First-principles data

compound & space group & case & functional & remark & result \\
\hline
Al$_{6}$Ag & No. 139 & (101) slab, 8.6-Å-thick slab & TASK & - & DOS within ~0.2 eV of E$_{F}$ 0.366 states/eV per atom \\
dysprosium orthovanadate & No. 141 & - & PBEsol+U & - & net magnetization 0.83 μB/atom \\
Pb5SSe3Te & I4mm & - & HISS & - & computed minimum direct band gap 0.939 eV; direction-averaged hole mass m$_{h}$ (harmonic mean) 0.232 m_0 \\
GaRhRuZr & No. 216 & (110) slab, 6.6-Å-thick slab & r2SCAN+SOC & doubtful: it includes the strain energy of another functional's geometry & surface formation energy 2.12 J/m2 \\